Q: What does DFT-PBEsol give for B2CSe (space group I-42d, tetragonal)?
A: The elastic constant C13 is 109.4 GPa, the elastic constant C33 is 407.1 GPa, the elastic constant C44 is 213.5 GPa, the Poisson's ratio (Hill average) is 0.148, the longitudinal speed of sound in a polycrystal is 9.616 km/s and the transverse speed of sound in a polycrystal is 6.179 km/s.

Task: estimate the DFT (LDA) result for Na2InGaS4 (space group I-42m, tetragonal).
Answer: elastic constant C13 33.77 GPa, elastic constant C33 74.62 GPa, elastic constant C44 2.79 GPa and Poisson's ratio (Hill average) 0.416

Q: What does DFT-PBEsol give for CsRbNa2S2 (space group P4mm, tetragonal)?
A: The elastic constant C13 is 18.31 GPa, the elastic constant C33 is 34.88 GPa, the elastic constant C44 is 9.94 GPa, the Poisson's ratio (Hill average) is 0.286, the longitudinal speed of sound in a polycrystal is 3.491 km/s and the transverse speed of sound in a polycrystal is 1.911 km/s.

Task: estimate the DFT-PBEsol result for Pd2AlGa (space group P4/mmm, tetragonal).
Answer: elastic constant C13 156.2 GPa, elastic constant C33 189.9 GPa, elastic constant C44 72.26 GPa, Poisson's ratio (Hill average) 0.384, longitudinal speed of sound in a polycrystal 4.970 km/s and transverse speed of sound in a polycrystal 2.157 km/s

Q: What does SOGGA give for MgLa2Y (space group P4mm, tetragonal)?
A: The elastic constant C13 is 28.91 GPa, the elastic constant C33 is 42.24 GPa, the elastic constant C44 is 36.36 GPa, the Poisson's ratio (Hill average) is 0.231, the longitudinal speed of sound in a polycrystal is 3.426 km/s and the transverse speed of sound in a polycrystal is 2.026 km/s.

Task: estimate the DFT (LDA) result for L10 TaIr.
Answer: elastic constant C13 246.0 GPa, elastic constant C33 536.8 GPa, elastic constant C44 162.4 GPa, Poisson's ratio (Hill average) 0.328, longitudinal speed of sound in a polycrystal 4.921 km/s and transverse speed of sound in a polycrystal 2.492 km/s

Task: estimate the rev-vdW-DF2 result for Ba2SrIn (space group P4/mmm, tetragonal).
Answer: elastic constant C13 10.77 GPa, elastic constant C33 16.42 GPa, elastic constant C44 11.99 GPa, Poisson's ratio (Hill average) 0.235, longitudinal speed of sound in a polycrystal 2.513 km/s and transverse speed of sound in a polycrystal 1.480 km/s

Task: estimate the DFT-PBEsol result for Ti2CuSn (space group P4/mmm, tetragonal).
Answer: elastic constant C13 108.5 GPa, elastic constant C33 199.8 GPa, elastic constant C44 100.2 GPa, Drude plasma energy (mean over directions) 4.469 eV, Drude plasma energy (in the basal plane) 4.849 eV and Drude plasma energy (along c) 3.592 eV

Task: estimate the DFT-PBEsol result for CoPt5 (space group P-62m, hexagonal).
Answer: elastic constant C13 207.9 GPa, elastic constant C33 383.2 GPa, elastic constant C44 48.55 GPa, largest spin moment on one atom 2.130 μB, Poisson's ratio (Hill average) 0.374 and longitudinal speed of sound in a polycrystal 4.317 km/s

Q: What does DFT-PBEsol give for Zr2Pt2GaSb (space group I-42d, tetragonal)?
A: The elastic constant C13 is 113.9 GPa, the elastic constant C33 is 215.0 GPa, the elastic constant C44 is 72.96 GPa, the Poisson's ratio (Hill average) is 0.313, the longitudinal speed of sound in a polycrystal is 4.731 km/s and the transverse speed of sound in a polycrystal is 2.467 km/s.

Task: estimate the DFT-PBEsol result for TaNbWCu (space group P4mm, tetragonal).
Answer: elastic constant C13 158.2 GPa, elastic constant C33 293.1 GPa, elastic constant C44 67.04 GPa, Drude plasma energy (mean over directions) 5.134 eV, Drude plasma energy (in the basal plane) 4.977 eV and Drude plasma energy (along c) 5.434 eV

Task: estimate the DFT-PBEsol result for ZnSiSb2 (space group I-42d, tetragonal).
Answer: elastic constant C13 42.22 GPa, elastic constant C33 85.16 GPa, elastic constant C44 41.52 GPa, Poisson's ratio (Hill average) 0.262, longitudinal speed of sound in a polycrystal 4.385 km/s and transverse speed of sound in a polycrystal 2.492 km/s

Q: What does DFT-PBEsol give for WCuNi2 (space group I-4m2, tetragonal)?
A: The elastic constant C13 is 222.9 GPa, the elastic constant C33 is 312.4 GPa, the elastic constant C44 is 137.1 GPa, the Drude plasma energy (mean over directions) is 3.731 eV, the Drude plasma energy (in the basal plane) is 4.373 eV and the Drude plasma energy (along c) is 1.872 eV.

Q: What does DFT-PBEsol give for LiInS2 (space group P-4m2, tetragonal)?
A: The elastic constant C13 is 32.84 GPa, the elastic constant C33 is 48.61 GPa, the elastic constant C44 is 20.96 GPa, the Poisson's ratio (Hill average) is 0.324, the longitudinal speed of sound in a polycrystal is 4.327 km/s and the transverse speed of sound in a polycrystal is 2.207 km/s.

Task: estimate the DFT-PBEsol result for Zr2InAl (space group P4/mmm, tetragonal).
Answer: elastic constant C13 73.90 GPa, elastic constant C33 171.3 GPa, elastic constant C44 85.42 GPa, Drude plasma energy (mean over directions) 4.580 eV, Drude plasma energy (in the basal plane) 5.234 eV and Drude plasma energy (along c) 2.854 eV

Q: What does DFT-PBEsol give for Ga5P2As2Sb (space group I-4m2)?
A: The elastic constant C13 is 50.54 GPa, the elastic constant C33 is 110.4 GPa, the elastic constant C44 is 53.18 GPa, the Poisson's ratio (Hill average) is 0.247, the Vickers hardness (empirical estimate) is 6.507 GPa and the longitudinal speed of sound in a polycrystal is 5.066 km/s.